Computed values

Calculations on a pair made of a missing Al atom and Hf incorporated on the Al sublattice (v_Al–Hf_Al) in wurtzite aluminium nitride in P63mc (charge 0, spin 1, about Cs symmetry, nucleus: Al with 4 N at 1.87 to 1.89 Å, 1.89 Å from the atom with the most spin, mean of 2 alike) with PBEsol on HSE06 geometries yield a ²⁷Al C_Q of 3.51 MHz and a net spin within the atom's Voronoi cell of 0.004 electrons.
Calculations on a pair made of Mg incorporated on the Al sublattice and C incorporated on the Al sublattice (Mg_Al–C_Al) in corundum (aluminium oxide) (charge -1, spin 1/2, about C1 symmetry, nucleus: Al with 6 O at 1.76 to 2.08 Å, 2.9 Å from the atom with the most spin) with hybrid DFT (HSE06) yield a ²⁷Al C_Q of -7.72 MHz, an asymmetry parameter η of 0.66, a net spin within the atom's Voronoi cell of 0.005 electrons, an atomic s spin population ρ_s (PAW sphere) of 0.002 electrons, a local p-channel spin population (PAW-sphere projection) of 0.002 electrons and an integrated d spin density inside the atomic PAW sphere of 0.001 electrons.